{"compound": "YSc2C2", "space_group": "P-3m1", "method": "rVV10", "remark": "doubtful: it includes the strain energy of another functional's geometry", "mixing energy relative to Y3C2 and Sc3C2 in the P-3m1 structure [meV atom⁻¹]": 32.18}